rocksalt scandium mononitride (001) surface (Fm$\bar{3}$m, cubic), 9.0 Å slab
functional: PBE
E$_{vac}$ − E$_{CBM}$: 3.4 eV

WMoS$_{2}$Te$_{2}$ (Cm, monoclinic), two-dimensional structure, 1 monolayer
functional: vdW-DF2
remark: doubtful
E$_{vac}$ − E$_{CBM}$: 3.5 eV

NaGeN (P63mc), (11-20) surface, 9.3 Å film
functional: PBE+D3
E$_{vac}$ − E$_{CBM}$: 1.9 eV

Cd$_{2}$AsCl (11$\bar{2}$0) surface (P3m1, trigonal), 6.6 Å slab
functional: HSE06
E$_{vac}$ − E$_{CBM}$: 3.9 eV